r2SCAN predicts that GaAsO$_4$ (P2$_1$/c) has a formation enthalpy of -1.63 eV per atom. In the lab, GaAsO4 (P3121) shows a formation enthalpy of -240.6 kcal/mol (298 K).
r²SCAN+rVV10 gives ordered CdTe$_{0.75}$S$_{0.25}$ (Pmn2$_1$) a formation enthalpy of -0.57 eV per atom.
r2SCAN gives Sc5O5N (Cm) a formation enthalpy of -3.24 eV per atom.
r2SCAN predicts that Mg$_3$TeSe$_2$ (Cmc2$_1$) has a formation enthalpy of -1.33 eV per atom.
r2SCAN gives Ba$_2$Si$_3$O$_8$ (P2$_1$/c) a formation enthalpy of -3.20 eV per atom. Measurements on Ba2Si3O8 (P21/c) find a formation enthalpy of -965.4 kcal/mol (298 K).
r²SCAN+rVV10 gives HgGa$_4$As$_4$Se (R3m) a formation enthalpy of -0.40 eV per atom.
r²SCAN+rVV10 predicts that ordered BiSbTe$_{1.5}$Se$_{1.5}$ (R3m) has a formation enthalpy of -0.29 eV per atom.
r2SCAN gives Y$_6$AlSi$_2$ (P-62m) a formation enthalpy of -0.53 eV per atom.
r²SCAN+rVV10 predicts that AlSnF5 (Immm) has a formation enthalpy of -3.19 eV per atom.
PBEsol predicts that YSc$_2$Rh (Pnma) has a formation enthalpy of -0.50 eV per atom.
r²SCAN+rVV10 predicts that Mg2ZnS3 (Cmc21) has a formation enthalpy of -1.42 eV per atom.
r2SCAN predicts that perovskite YVO$_3$ (Pnma) has a formation enthalpy of -3.30 eV per atom.